H-saturated diamond(111), neutral S atom on C's site, 0.88 nm² simulation cell
functional: RPBE//r2SCAN+rVV10
remark: r2SCAN+rVV10 missed its lab check; a carrier lies partly on the slab's underside; its electronic state is in doubt
segregation energy to the first (surface) atomic layer, referenced to the eighth layer (negative if favorable): -5.63 eV
segregation energy E(L4) − E(L8): -0.38 eV
ΔE_seg, L8 → L1 plus desorption of that site's H as ½ H2 (negative if favourable): -6.12 eV

clean GaAs(001)-c(4×4)β, strained by −3.0% in its plane, neutral Sb atom on As's site, 1.20 nm² cell
functional: HSE06-D3(BJ)//r2SCAN+rVV10
remark: r2SCAN+rVV10 missed its lab check
segregation energy to the first (surface) atomic layer, referenced to the eighth layer (negative if favorable): -0.89 eV
segregation energy from the eighth atomic layer to the second atomic layer (a fourfold site next to two anions) (negative if favourable): -0.40 eV
segregation energy from the eighth atomic layer to the second atomic layer (a threefold site next to one anion) (negative if favourable): -0.54 eV
segregation energy E(L4) − E(L8): -0.17 eV
segregation energy from layer 8 to layer 6, negative if favorable: 0.03 eV